anisotropic Eliashberg theory in r2SCAN run on AgBa₂O₂Cl₂ (I4/mmm) finished: anisotropic Eliashberg Tc (r2SCAN) = 0.0 K
anisotropic Eliashberg theory in r2SCAN run on intermetallic CaTiPd₂ (P4/mmm) finished: anisotropic Eliashberg Tc (r2SCAN) = 0.0 K